Calculations on the previously adsorbate-free (110) face of InP loaded with 6.1 HF per square nanometer (1.47 nm² cell) with rev-vdW-DF2//r²SCAN+rVV10 (remark: r2SCAN+rVV10 missed its lab check on level shifts) yield a change in the vacuum level from the unmodified surface, with potentials aligned deep in the slab of 0.53 eV. Calculations on one HF molecule in Si22C22O33H66 supercell representing low-k OSG (SiCOH) with one terminal methyl per Si (at one cell's bottleneck, centred 0.51 Å from the nearest atom of the undisturbed glass, closest contact H to O 1.57 Å, at the transition state) with r²SCAN+rVV10 (remark: the glass is a bond-switching model; a lower path may be missing) yield a q_Bader(molecule) of -0.05 e, a bond length of the molecule of 0.960 Å, a Δr_max of the host atoms of 2.07 Å and a glass deformation energy E_def of 0.36 eV. With ωB97M-V/SMD//B3LYP-D4 with no outer waters, we obtain for the reaction [Al(H2O)6]³⁺ + H3SiO4⁻ ⇌ [Al(H3SiO4)(H2O)5]²⁺ + H2O in aqueous solution (ligand, in any protonation state: silicate) (remark: this method missed its lab check; the method's mean absolute error on like measurements is 8.1 log units) a log₁₀ K_bind (25 °C) of 19.7 and a ΔG° of reaction at 25 °C of -112.3 kJ/mol. Calculations on the gas-phase ion-pair formation e⁻ + MoO2(NEt2) → MoO2⁻ + NEt2⁺ (rearranged) + e⁻ with r²SCAN-D4//ωB97X-D3(BJ) (remark: not checked against measurements) yield a 0 K thermochemical threshold energy of 7.07 eV. Calculations on hexagonal Al0.75Sc0.25N (layered, basal planes fixed flat) with 6.25% Mg cation-site occupancy and a compensating N-site vacancy fraction of 2.08% (stress-free, one quasi-random Al33Sc12Mg3N47 cell) with r²SCAN+rVV10 yield a Bader charge of Al (average) of 2.51 e, a Bader charge of Sc (average) of 1.87 e, a Bader charge of Mg (average) of 1.69 e and a Bader charge of N (average) of -2.35 e. Calculations on the initial uptake of MoCl5 after the inhibitor aniline (100 Pa; a full layer wherever it stays) on pristine Mo(110) against a methylated amorphous SiO2 model of SiOCH bearing 2.8 Si-CH3 and 1.4 OH groups per nm² (precursor at 10 Pa) with transition-state theory on rev-vdW-DF2//r²SCAN+rVV10 (no better than guessing on published processes) (remark: this method missed its lab check on sticking probabilities; first steps on ideal surfaces, not a film's selectivity; one patch of a glass that a learned potential made; the slab may have a lower form; this approach missed its lab check on selectivity; uptake on SiOCH is rough) yield a lg of the substrate-to-substrate uptake rate ratio, Mo(110) divided by SiOCH, T = 400 °C of 1.0 and a lg of the substrate-to-substrate uptake rate ratio, Mo(110) divided by SiOCH, T = 550 °C of 0.8. With HSE06 on r²SCAN+rVV10 geometries, we obtain for Ti-alloyed polar Pca2₁ HfO2 with Ti on 6.25% of cation sites (clamped to the polar phase's (111) plane at +2% biaxial strain, in its own lowest orientation, one quasi-random Hf30Ti2O64 cell) (remark: not checked against measurements) a theoretical VBM–CBM gap (counting any defect levels) of 4.66 eV. Calculations on the reaction IrH(PF3)4(g) + Al(C2H5)3(g) → IrAl(s) + 4 PF3(g) + 3 C2H4(g) + 2 H2(g) with ωB97M-V with measured sublimation enthalpies and rev-vdW-DF2's formation energy of the solid (remark: this method missed its lab check) yield an enthalpy change of the reaction at 298 K of 3.07 eV. Calculations on the gas-phase reaction BBr3 + H2S → BBr2(SH) + HBr with ωB97M-V//PBE0-D3(BJ) (remark: not checked against measurements) yield a reaction enthalpy at 298 K of -6.6 kJ/mol, a free energy change ΔG for the reaction at 298 K, 1 bar of -7 kJ/mol, a free energy change ΔG for the reaction at 500 K, 1 bar of -8 kJ/mol and a free energy change ΔG for the reaction at 700 K, 1 bar of -9 kJ/mol. Calculations on the etch step (*Si)Si(OH)3 + H2O(g) + NH3(g) → *SiH + NH3(g) + Si(OH)4(g) (H2O breaking the last Si-Si back bond, with NH3 as the proton's relay; once the site has reacted with 2 H2O) on H-terminated Si(111) (one H per surface Si atom) (1.15 nm² cell) with HSE06-D3(BJ)//r²SCAN+rVV10 with a ωB97M-V cluster correction (remark: r2SCAN+rVV10 missed its lab check on barriers; a higher saddle may lie on the way) yield an activation energy Ea with respect to the adsorbed reactant state of 0.86 eV and a transition-state energy relative to the separated reactants of -0.10 eV. Calculations on three-coordinated Ge defect (2 × Ge, 1 × O neighbors) near the interface of Ge(001) with Al2O3 (0.3 Å into the Ge from interface 2, the lower (001) face of Ge against Al2O3, total charge +1, reaction: among the atoms of Ge-H + H in a bond of the channel, a step that breaks Ge-H, Ge-H, Ge-H and O-Al and forms Ge-H, Ge-Ge and O-H) with hybrid DFT (HSE06) (remark: one path at one site in one model; a more direct path may be much lower; not checked against measurements) yield a transition-state energy relative to the isolated neutral dangling bond, gas-phase H2 and a hole at the Ge valence-band maximum of 0.99 eV. Calculations on V_O with added N near the a-SiO2/a-InGaZnO4 interface (1.3 Å into the amorphous InGaZnO4 from interface 1) with TASK (remark: one site in one model; a metastable level in HSE06; the glass itself may hold the carrier; the same calculation in HSE06 missed its lab check) yield a thermodynamic charge-state transition energy (+1/0) measured from the valence band top of amorphous InGaZnO4 of 0.13 eV. With RPBE, we obtain for Si-for-Al substitution at the Σ5 (210)[001] symmetric tilt grain boundary in NiAl of CsCl type (one solute atom per 0.73 nm²) (remark: not checked against measurements) a segregation energy at the most stable site, relative to a substitutional site in bulk NiAl (negative = favorable segregation) of -0.24 eV. With DFT (r2SCAN), we obtain for Pca2_1 HfO2:(Gd,Ti) with 6.25% Gd and 3.12% Ti on the cation sublattice and 1.56% charge-compensating V_O on the O sublattice (stress-free, one quasi-random Hf29Gd2TiO63 cell, single domain, axis 1 the long one and 3 along the polarization as counted from fluorite) (remark: not checked against measurements) a C44 of 86 GPa, a C55 of 75 GPa and a C66 of 118 GPa. With PBEsol on r²SCAN+rVV10 geometries, we obtain for anatase TiO2 with 2 Al for Ti and 1 O vacancy in 8 formula units (lowest arrangement found, (101) film at +2% biaxial strain, space group P-1, the ideal anatase cell's axes) (remark: not checked against measurements; for one orientation of the dopants) a mean Born effective charge Z*aa of Al of 3.40 e, a mean aluminum dynamical effective charge along the b axis of 2.77 e, an average Born effective charge of Al along the c axis of 3.65 e, a mean Born effective charge Z*aa of Ti of 5.21 e, a mean titanium dynamical effective charge along the b axis of 5.09 e and an average Born effective charge of Ti along the c axis of 4.84 e. Calculations on Zr at the coincidence interface of Cu(111) with β-Si3N4(0001) (one solute atom per 0.50 nm², matched at 9:1 surface cells, rotated by 0°, Si3N4 strained by -0.3% and -0.3%) with DFT (PBEsol) (remark: the same calculation in r2SCAN missed its lab check; an idealized interface, with no sites tried inside the Si3N4; the conductor would break within itself first; the fracture surfaces are metastable) yield a free-surface minus interface segregation energy per solute atom (Rice-Wang, negative = embrittling), with the solute on the Cu fracture surface of 0.76 eV. Calculations on the gas-phase oxidative addition Pt(CH3)2 + SiH2Cl2 → PtH(SiHCl2)(CH3)2 with collision-limit rate theory on PBE0-D3(BJ)//ωB97X-D3(BJ) (remark: the same calculation in ωB97M-V missed its lab check on rates; no saddle was found, and the real rate may be far lower; a species has a lower, rearranged form; may be far slower at low pressure; the bond is only partly broken in the product) yield an upper bound on log10 k_HPL at 100 °C (k in cm³/molecule/s) of -9.6, an upper bound on log10 k_HPL at 200 °C (k in cm³/molecule/s) of -9.5, an upper bound on log10 k_HPL at 300 °C (k in cm³/molecule/s) of -9.5 and an upper bound on log10 k_HPL at 400 °C (k in cm³/molecule/s) of -9.4. With r²SCAN+rVV10, we obtain for a cluster of 3 Ni atoms on graphene (lowest form found, unreacted with the surface) (remark: this method missed its lab check) a −E_form per atom of the adsorbed cluster, relative to isolated adatoms (positive = stable) of 1.06 eV, an energy required to detach a single atom from the cluster onto the bare surface as an isolated adatom of 1.83 eV, an energy per atom relative to the bulk metal of 2.60 eV and a cohesive energy per atom of the adsorbed cluster, including its bonding to the surface, vs. free atoms (positive = bound) of 2.25 eV. With transition-state theory on rev-vdW-DF2//r²SCAN+rVV10, we obtain for bis(ethylcyclopentadienyl)ruthenium adsorbed on chlorinated (-111) face of monoclinic-phase HfO2 with 2.3 singly coordinated and 6.9 bridging Cl ligands per nm² (1.31 nm² cell) (remark: not checked against measurements; includes the strain of a crowded layer) an Arrhenius parameter Ea of molecular desorption at 250 °C of 0.52 eV, a log10 k_des (k_des in s⁻¹) for desorption of the intact molecule at 150 °C of 11.2 and a log10 k_des (k_des in s⁻¹) for desorption of the intact molecule at 250 °C of 12.4. Calculations on a Zn atom (bonded to 4 O; 3.79 Å from the defect) at an O vacancy holding one H (charge +1; as H on metal; the missing O was bonded to 2 In and 2 Zn; nearest metals Zn at 1.8 Å, Zn at 1.9 Å, In at 2.0 Å, In at 2.6 Å and In at 3.7 Å) in amorphous In-Ga-Zn-O (In:Ga:Zn = 4:2:3) with DFT (r2SCAN) (remark: such values missed their lab check; a learned potential made the glass) yield a C_Q (e²qQ/h) of ⁶⁷Zn of 34.4 MHz and a η (EFG) of 0.53. Calculations on the reaction C2H5O* → C2H4 + OH* at a full inhibitor layer of ethanol (bound by EtOH + OH* → C2H5O* + H2O; 5.6 per nm²) on Cu2O(100) with bridging OH at an areal density of 5.6/nm², standing in for copper's native oxide (1.43 nm² cell) with transition-state theory on HSE06-D3(BJ)//r²SCAN+rVV10 (remark: r2SCAN+rVV10 missed its lab check on layers' densities and losses) yield an Arrhenius activation energy in the forward direction at 250 °C of 2.95 eV, a base-10 logarithm of the forward rate constant in s⁻¹ at 250 °C of -14.9, a log10 of the back-reaction rate constant in s⁻¹ at 250 °C of -11.0, an Arrhenius activation energy for product desorption into the gas phase at 250 °C of 0.20 eV and a log10(k_des/s⁻¹) of the gaseous product at 250 °C of 13.0. Calculations on an O atom occupying a C lattice site (OC) in beta-SiC (in its lowest form at each charge) with DD-r²SCAN (remark: not checked against measurements) yield a V_rel (q = +2, EF = VBM) of -1.7 Å^3, a relaxation volume for q = +2, EF at the CBM of -2.3 Å^3, a slope of defect formation energy vs. (001) biaxial tensile strain, charge state +2, Fermi level at VBM of 33 meV/% and a rate of change of formation energy with axial tensile strain, stress applied along [110] only, charge +2, electron chemical potential at the valence band maximum of 17 meV/%. Calculations on the reaction acetone → C3H5O* + H* (by C-H scission) on clean (111) facet of Cu (0.88 nm² cell) with optB88-vdW//r²SCAN+rVV10 (remark: not checked against measurements) yield a ΔE_rxn (separated reactants → adsorbed products, surface annealed) of -0.06 eV. With r²SCAN+rVV10, we obtain for cation-substituted wurtzite AlN with 12.5 Mg and 12.5 Zr atoms per 100 cation sites and the dopants filling neighboring c-plane layers one at a time (stress-free, Al36Mg6Zr6N48 cell) an ECN(N) of 3.9 and an average bond distance of N to its bonded neighbors of 1.934 Å. With DFT (r2SCAN), we obtain for the vacancy–vacancy complex (VAs–VIn) in CuAu-I ordered In0.5Ga0.5As (an ordered alloy, in its lowest form at each charge) (remark: not checked against measurements) a minimum principal component of the elastic dipole tensor for q = 0 (positive = expansive) of -7.1 eV, a second-largest principal component of the elastic dipole tensor for charge state 0 (positive if the defect expands the lattice) of -2.0 eV and a P1 in the 0 charge state (elastic dipole principal values ordered P1 ≥ P2 ≥ P3, positive for dilatation of the crystal) of 0.8 eV. With transition-state theory on optB88-vdW//r²SCAN+rVV10, we obtain for bis(cyclopentadienyl)dihydridomolybdenum adsorbed on a-Si3N4 surface bearing 4.3 NH2 groups and 4.3 NH groups per nm² (1.16 nm² cell) (remark: not checked against measurements; one patch of a glass that a learned potential made; the slab has a lower form) an Arrhenius parameter Ea of molecular desorption at 250 °C of 0.84 eV, a log10 k_des (k_des in s⁻¹) for desorption of the intact molecule at 150 °C of 7.1, a log10 k_des (k_des in s⁻¹) for desorption of the intact molecule at 250 °C of 9.1, a log10 k_des (k_des in s⁻¹) for desorption of the intact molecule at 350 °C of 10.4 and a log10 k_des (k_des in s⁻¹) for desorption of the intact molecule at 450 °C of 11.3. Calculations on a surface Ru atom (bonded to 6 Al and 4 Ru, and to F of the adsorbate; level with the adsorbate-free surface's top heavy atom) beside reacted ClF3 (split into Cl (on Al and Ru), F (on Al and Ru) and 2 × F (on Al)) on bare, unpassivated (110) RuAl (coverage 1.00 per nm²) with r²SCAN ΔSCF on r²SCAN+rVV10 geometries (remark: its lab check passed, but had no case like this; its calibration, in a metal, may not carry over; other products may be lower) yield a Ru 3d5/2 core-level binding energy relative to EF (calibrated against one experimental peak) of 278.47 eV. With ωB97X-D3(BJ), we obtain for gaseous SiF3(NHMe)⁻ (doublet, anion of: trifluoro(methylamino)silane) (remark: the ion is at best metastable) a Si partial atomic charge (Hirshfeld) of 0.18 e, a lowest F Hirshfeld atomic charge of -0.30 e, a highest q_Hirshfeld among the F atoms of -0.29 e, a Hirshfeld charge on the methylamido ligand of -0.27 e, a net Hirshfeld spin population at the Si site of 0.71 and a least positive Hirshfeld spin population of any fluorine atom of 0.03. With hybrid DFT (HSE06), we obtain for Cl at an interstitial site (Cl_i) in rhombohedral LaAlO3 (in the lowest form on its migration path) (remark: rough, as the host's stress is far from linear; a rival form or path lies close; depends on the cell's size; not checked against measurements) a V_rel (q = +1, EF = VBM) of 27.2 Å^3 and a relaxation volume for q = +1, EF at the CBM of 25.8 Å^3. With scalar-relativistic r²SCAN, we obtain for a neutral Kr atom interacting with a neutral Pb atom in vacuum (lowest electronic state found, the interaction energy over the bare nuclei's repulsion) (remark: not checked against measurements; lacks spin-orbit coupling, which matters here) a screening function at an interatomic distance of 1.8 Å of 0.000566, a screening function at an interatomic distance of 2 Å of 0.000306, a screening function at an interatomic distance of 2.2 Å of 0.000158, a screening function at an interatomic distance of 2.4 Å of 7.61e-05, a screening function at an interatomic distance of 2.6 Å of 3.17e-05 and a screening function at an interatomic distance of 2.8 Å of 8.86e-06. Calculations on a Zn atom (bonded to 4 O at 1.96 to 2.05 Å) in amorphous In-Ga-Zn-O (In:Ga:Zn = 1:1:2) (defect-free, quenched sample 5) with HSE06 on r²SCAN geometries (remark: such values missed their lab check; a learned potential made the glass) yield a C_Q (e²qQ/h) of ⁶⁷Zn of 22.7 MHz. With r²SCAN+rVV10, we obtain for a 6-atom Ru cluster on bare RuO2(110) (unreacted with the surface) (remark: this method missed its lab check; the slab's magnetism may be an artefact) an energy of the heaped or upright form less the flat-lying form of -0.69 eV.